Simulation summary

rhombohedral lithium hexafluoroarsenate (R-3), lattice parameters set to LiPF6 values
functional: DFT (PBEsol)
mean distance to the nearest neighbour: 1.784 Å
mean distance from the As site to its 6 nearest neighbours: 1.755 Å

As4P3I3, sheet, +2% biaxial strain in its plane
functional: DFT (PBE)
mean distance to the nearest neighbour: 2.549 Å
height between the outermost atoms: 6.031 Å
shortest distance from P to its first shell of neighbours: 2.293 Å
longest distance from P to its first shell of neighbours: 2.614 Å

orthorhombic BaSrTa2O6 (barium strontium tantalum oxide) (Imm2), lattice parameters set to BaSrRu2O6 values
functional: DFT (PBEsol)
mean distance to the nearest neighbour: 2.134 Å
mean distance from the Ta site to its 6 nearest neighbours: 1.973 Å

cubic ordered GaSb0.25P0.75 (P-43m), lattice parameters set to Al4SbP3 values
functional: DFT (PBEsol)
mean distance to the nearest neighbour: 2.422 Å
mean distance from the Ga site to its 4 nearest neighbours: 2.442 Å